At the HSE06 level, HgPbSi₂P₄ [I-4, no. 82] (remark: doubtful: it includes the strain energy of another functional's geometry) shows an E_f of 0.0 eV/atom. According to HSE06, GaTi₆Si [P-6m2, no. 187] (remark: doubtful: it includes the strain energy of another functional's geometry) has an E_f of -0.4 eV/atom. At the DD-RSH-CAM level, cubic double perovskite WMgBa₂O₆ shows a calculated band-gap energy of 5.3 eV. According to PBEsol, Ni6CuGe [P-6m2] (+3% uniaxial strain along [1-100]) has a length of lattice vector a of 5.065 Å, a unit-cell parameter c of 4.008 Å, a mass per unit volume of 9.302 g/cm^3, an average nearest-neighbor distance of 2.443 Å, a d_min(Ge–first shell) of 2.454 Å and a distance from Ge to its farthest first-shell neighbor of 2.539 Å. According to PET-OMAD-S (machine-learned potential), ZnMgS₂ [P1, no. 1] (ordered Cm structure) has an average volume per atom of 21 Å^3/atom. According to PBEsol+DMFT, Fe₉PdCo₂ [P4/mmm, no. 123] has a largest lasting magnetic moment of any d shell in the paramagnetic regime of 2.188 μB and a maximum equal-time d-shell moment of 2.555 μB. At the PET-OMat-S (machine-learned potential) level, Ga₆Co₆Mn [Immm, no. 71] shows an E_f of -0.2 eV/atom. At the HLE17 level, TiTa₂Si₃C₆ [P3m1, no. 156] (+3% isotropic strain within the (11-20) plane) shows a calculated band-gap energy of 0.0 eV. At the r2SCAN level, TaRb₂SBr₅ [I4mm, no. 107] (with the lattice vectors of Cs₂TaSBr₅) (remark: doubtful) shows a CBM effective mass of 1.53 m_e. According to PBEsol, AlZr₇N₂ [Fm-3m, no. 225] has a bulk modulus B0 of 149 GPa. At the r2SCAN+rVV10 level, Ni₂RuW₂Si₄ [P3m1, no. 156] shows an average volume per atom of 15 Å^3/atom. According to WC, Sr2Au2PAs [P-6m2] (+2.4% uniaxial strain along [11-20]) has an average volume per atom of 24 Å^3/atom.